Simulation summary

| compound | space group | method | remark | E_form [eV per atom] |
|---|---|---|---|---|
| Sc2TiZn3 | P4/mmm | hybrid DFT (HSE06) | doubtful: it includes the strain energy of another functional's geometry | -0.30 |
| CdHgZn2Te4 | I-4 | hybrid DFT (HSE06) | - | -0.52 |
| Pt2NiCuAl6 | P3m1 | DFT (r2SCAN) | - | -0.77 |
| Ag4ZnIn2 | C2/m | BEEF-vdW | - | 0.02 |
| In4AlGaTe2Se4 | Cm | r2SCAN+D4 | doubtful: it includes the strain energy of another functional's geometry | -0.58 |
| BaAu4As2 | C2/m | hybrid DFT (HSE06) | doubtful: it includes the strain energy of another functional's geometry | -0.33 |
| Mg3CdHgSeTe4 | P1 | PET-OMat-S+D3(BJ) (machine-learned potential) | - | -0.64 |
| Au4Ag2Cd3 | C2/m | DFT (r2SCAN) | - | -0.16 |
| Au2Cu3InSn6 | R-3 | DFT-PBEsol | - | -0.09 |
| Al3GaSe2S2 | Cm | r2SCAN+D3(BJ) | - | -0.83 |
| W4Mo5 | I4/mmm | hybrid DFT (HSE06) | - | 0.00 |
| CoNi5 | P4/mmm | DFT (LDA) | doubtful: it includes the strain energy of another functional's geometry | 0.01 |